4H-SiC [P63mc], C on Si's site next to F on C's site, on the hexagonal site of Si and the quasi-cubic site of C, net spin 1 μB at charge 0 and 0 μB at charge -1 by r²SCAN + one-dimensional multiphonon theory with HSE06 coupling (remark: from an extrapolated curve; other routes probably dominate; such values missed their lab check badly, and real capture can be far faster) -> direct MPE hole capture cross section at 300 K (initial charge -1) 9.1e-22 cm²